Task: estimate the r²SCAN+rVV10 result for monolayer phosphorene (free-standing) containing Ni_P (remark: depends on the cell's size; such values missed their lab check).
Answer: transition level above valence band (+1/0) -0.29 eV, transition level below conduction band (+1/0) 1.33 eV and transition level relative to the vacuum level (+1/0) -5.49 eV

Q: What does optB86b-vdW give for the bilayer of one H-MoTe$_2$ layer on one polar CuGaP$_2$Se$_6$ layer (√3×√3 on 1×1 cells, rotated by 30°, the polar layer strained to fit, the polar layer's dipole towards H-MoTe2, which lies on its side with the Cu) (remark: not checked against measurements; the polarity is only the starting one, as the polar layer doesn't keep both)?
A: The valence band offset (H-MoTe2's edge minus the polar layer's) is -0.056 eV, the valence band edge of H-MoTe2 relative to the vacuum below the polar layer is -5.006 eV, the conduction band offset (H-MoTe2's edge minus the polar layer's) is 0.460 eV and the conduction band edge of H-MoTe2 relative to the vacuum below the polar layer is -3.836 eV.

Q: What does LAK on r²SCAN geometries give for an In atom (bonded to 6 O; to 5 O without the defect; 3.02 Å from the defect) at an O vacancy (charge 0; the missing O was bonded to 3 In; nearest metals In at 1.9 Å, In at 1.9 Å, In at 2.5 Å, In at 3.0 Å and Ga at 3.4 Å) in a-InGaZnO (In:Ga:Zn = 3:2:1) (remark: such values missed their lab check, which had only other elements; a learned potential made the glass)?
A: The quadrupole coupling C_Q of ¹¹⁵In is 379 MHz.

Q: What does PBEsol on HSE06 geometries give for Sr replacing Ga (Sr$_\text{Ga}$) in gallium mononitride (charge 0, spin 1/2, about Cs symmetry, nucleus: Sr with 5 N at 2.31 to 3.05 Å, part of the defect, 2.32 Å from the atom with the most spin)?
A: The quadrupole coupling eQVzz/h of ⁸⁷Sr is 46.3 MHz and the net spin on the atom (in its Voronoi cell) is 0.045 electrons.

Q: What does DFT (r2SCAN) give for an O atom (bonded to 3 In and 1 Zn; 3.78 Å from the defect) at interstitial H (charge +1; as a hydroxyl; nearest metals Zn at 2.5 Å, Zn at 2.5 Å, In at 2.7 Å, In at 3.0 Å and In at 3.0 Å) in amorphous In-Zn-O with In:Zn = 1:1 (remark: not checked against measurements; a learned potential made the glass; without the cell's charged background, about 0.2 eV higher per unit of positive charge; with the core hole its sign may differ)?
A: The initial-state O 1s binding-energy shift (relative to its element's mean in the defect-free film) is -0.27 eV and the initial-state O 1s binding-energy shift (relative to the same atom without the defect) is 0.00 eV.

Task: estimate the rev-vdW-DF2 result for an ordered monolayer of the phosphonic acid C11H26NO3P (R-PO(OH)2 → RPO3H* + H*, R = 11-aminoundecyl, H* on a surface anion) on bare (101) surface of anatase TiO$_2$ (packing density 3.45 molecules/nm², 2 per supercell) (remark: this kind of calculation missed its lab check; such changes were mostly too negative).
Answer: change in work function on coating (the step in the vacuum level, with no band bending) -1.26 eV

Task: estimate the optB88-vdW//rev-vdW-DF2 result for the reaction Al(N(CH3)2)2(MeCp)* → Al(N(CH3)2)(MeCp)* + N(CH3)2* on Al-terminated D023-ZrAl3(110) (remark: this method puts whole depositions too far uphill).
Answer: reaction energy (each species adsorbed separately) -0.59 eV

Q: What does TASK on r²SCAN geometries give for GaAs:Hg (F-43m, [Hg] = 1.4×10²¹ cm⁻³, 6.25% of the Ga sublattice) (periodic dopants in charge state q = 0, undoped lattice parameters from r2SCAN, w/o SOC) (remark: not checked against measurements; the mass is rough, as the band is strongly mixed)?
A: The band velocity relative to the undoped band's (corrected for the array's band folding, at the Fermi surface) is 0.96.

Task: estimate the DD-RSH-CAM result for Sr replacing Si (Sr$_\text{Si}$) in GeSi$_3$ (space group P$\bar{4}$m2) (at the 2g position of the ordered alloy, a site surrounded by 2 Si and 2 Ge atoms at 2.38 Å on average) (remark: may be too deep; a charge may not be stable; this method missed its lab check).
Answer: transition level below conduction band (0/-1) 0.23 eV

Task: estimate the DFT (r2SCAN) result for Si replacing La adjacent to Hf replacing La (Si$_\text{La}$–Hf$_\text{La}$) in A-type lanthanum sesquioxide (charge +2, atom: Si with 4 O at 1.63 to 1.68 Å, part of the defect).
Answer: Bader charge of Si (ground state) 3.15 e

Q: What does rev-vdW-DF2 give for W_Mo–H_ad defect pair in a free-standing trigonal-prismatic (2H) MoTe$_2$ monolayer (remark: the same atoms are lower as another defect; not checked against measurements)?
A: The binding energy (positive if they attract) (between neutral defects) is -0.01 eV.

Q: What does rev-vdW-DF2 give for Si$_2$H$_6$ adsorbed on Mo(321) already carrying 5.4 Si adatoms per square nanometre (lateral cell area: 1.11 nm²) (remark: an adsorbate has partly split; it may split as it lands)?
A: The shortest bond from adsorbate Si to surface Mo is 2.46 Å, the shortest bond from adsorbate H to surface Mo is 1.82 Å, the longest Si-H bond length within the adsorbate is 1.67 Å and the Si-Si bond length within the adsorbate is 2.82 Å.

Q: What does binary-encounter-Bethe (BEB) theory on G0W0 levels//ωB97X-D3(BJ) give for gaseous (SiMe2O)3 (name: hexamethylcyclotrisiloxane) (remark: this method missed its lab check)?
A: The peak total electron-impact ionization cross section is 32.4 Å².

Task: estimate the DFT-PBEsol result for a free-standing [2$\bar{1}$$\bar{1}$0] NW (diameter 1.52 nm) of cobalt metal (space group P6$_3$/mmc) (43 atoms per unit cell).
Answer: share of the bulk's bonds lost in the ideal cut (bonds of up to 2.92 Å) 14 % and share of undercoordinated atoms in the ideal cut 47 %

Q: What does DD-r²SCAN give for In replacing Hf adjacent to F replacing O (In$_\text{Hf}$–F$_\text{O}$) in monoclinic hafnium(IV) oxide (most stable configuration of each charge state) (remark: the supercell may bias an open shell's anisotropy; not checked against measurements)?
A: The slope of the formation energy with tensile biaxial strain in the (001) plane (charge +1, Fermi level at the valence band top) is -41 meV/% and the slope of the formation energy with tensile strain under uniaxial stress along [100] (charge +1, Fermi level at the valence band top) is -2 meV/%.

Task: estimate the r²SCAN+rVV10 with HSE06 band edges result for Sc replacing Ge (Sc$_\text{Ge}$) in Ge$_4$SeS$_3$ (space group P$\bar{1}$) (ordered alloy, 2i site 3-fold coordinated by S, average bond length 2.44 Å, elemental reservoirs) (remark: not checked against measurements).
Answer: formation energy with Fermi level in mid gap -2.98 eV and most stable charge with Fermi level in mid gap 1 e

Q: What does r²SCAN+rVV10 give for an O vacancy with 2 N in place of 2 O beside it near the interface of amorphous HfO2 on monolayer MoS2 (1.1 Å into the amorphous HfO2 from interface 1) (remark: one site in one model; shallow levels aren't counted; involves a charge at which two N have bonded as N2 or its anion; the defect moves or rebonds away from this site; includes a wider rearrangement of the stack)?
A: The stable charge with the Fermi level at the VBM of monolayer MoS2 is 6 e and the stable charge with the Fermi level at the CBM of monolayer MoS2 is 0.00 e.

Task: estimate the B3LYP-D4/C-PCM result for the first reaction intermediate formed when the HF$_2$⁻ ion cleaves the Sn-O bond of Sn(OH)$_2$F-OSn(OH)$_3$ (a model cluster for SnO$_2$) in aqueous solution (3 further explicit waters, etchant at 1 mol/L, a path on which the metal first binds the new group; at this point: with the bond whole and a new group other than water on the metal).
Answer: Sn-O distance (bond to the leaving group) 2.102 Å

Q: What does RPBE//rev-vdW-DF2 give for the SiH$_3$N(CH$_3$)$_2$ adsorbate on a Sc/Si-terminated ScSi(010) slab (bulk axes c < a < b) (remark: the same calculation in rev-vdW-DF2 missed its lab check; some starts fell apart, so it may be short-lived)?
A: The adsorption energy (negative if bound) is -0.61 eV and the formation energy (against CH4(g), NH3(g), SiH4(g) and H2(g)) is 1.52 eV.

Q: What does hybrid DFT (HSE06) give for Si replacing Ga adjacent to Si replacing Ga (Si$_\text{Ga}$–Si$_\text{Ga}$) in gallium monophosphide (most stable configuration of each charge state) (remark: not checked against measurements)?
A: The lowest principal value of the elastic dipole (positive if it expands the crystal) (charge +1, Fermi level at the valence band top) is -8.2 eV, the middle principal value of the elastic dipole (positive if it expands the crystal) (charge +1, Fermi level at the valence band top) is -7.7 eV and the highest principal value of the elastic dipole (positive if it expands the crystal) (charge +1, Fermi level at the valence band top) is 5.1 eV.

Q: What does r²SCAN ΔSCF give for interstitial Pt in 4H-SiC (space group P63mc) (4H polytype, charge 0, atom: C with 3 Si at 1.78 to 1.90 Å and 1 Pt at 2.00 Å, 2.0 Å from the defect) (remark: such values missed their lab check)?
A: The core-level C 1s binding-energy shift (relative to the same site in the perfect crystal) is -0.73 eV, the core-level C 1s binding-energy shift (relative to the mean over C's sites in the perfect crystal) is -0.75 eV, the initial-state part of the C 1s shift (relative to the same site in the perfect crystal) is -0.40 eV and the final-state (screening) part of the C 1s shift (relative to the same site in the perfect crystal) is -0.33 eV.

Q: What does r²SCAN ΔSCF on r²SCAN+rVV10 geometries give for a C atom (in C6H16NSi; bonded to 3 H and C; one of 4 alike) of reacted SiH3(NiPr2) (split into C6H16NSi (on Ga and O) and H (on Ga)) on bare β-Ga2O3(010) (coverage 0.73 per nm²) (remark: its lab check passed, but had no case like this; the surface is metastable, as it has a lower form; other products may be lower)?
A: The core-level C 1s binding energy (from the vacuum level of the adsorbate-free surface, calibrated to one measured line) is 290.78 eV.

Q: What does DFT (r2SCAN) give for an O atom (bonded to 1 In and 3 Zn; 2.95 Å from the defect) at interstitial H (charge -1; as H on metal; nearest metals Zn at 1.7 Å, Zn at 1.8 Å, Zn at 2.9 Å, Zn at 2.9 Å and In at 3.1 Å) in a-InGaZnO (In:Ga:Zn = 5:1:6) (remark: such values missed their lab check; a learned potential made the glass; usually not the lowest form at this charge)?
A: The quadrupole coupling C_Q of ¹⁷O is 1.27 MHz and the field-gradient asymmetry η is 0.84.

Q: What does HSE06 on r²SCAN geometries give for a Ga atom (bonded to 4 O; 3.72 Å from the defect) at an O vacancy (charge +2; the missing O was bonded to 1 In, 1 Ga and 2 Zn; nearest metals Ga at 1.9 Å, Zn at 2.3 Å, Zn at 2.3 Å, In at 2.8 Å and Zn at 3.4 Å) in a-InGaZnO (In:Ga:Zn = 1:3:2) (remark: such values missed their lab check; a learned potential made the glass)?
A: The quadrupole coupling C_Q of ⁷¹Ga is 7.0 MHz.